Computed values

Calculations on H interstitial (H_i) near the interface, m-ZrO₂(001) on a-SiO₂ (0.7 Å deep in the amorphous SiO₂ measured from interface #1, number of bonds: 1 to O for charge +1 e, 1 to Si for charge -1 e) with TASK (remark: one site in one model; its depth differs with its charge; the same calculation in HSE06 missed its lab check) yield an E_t − E_V (+1/-1, m-ZrO₂) of 3.65 eV.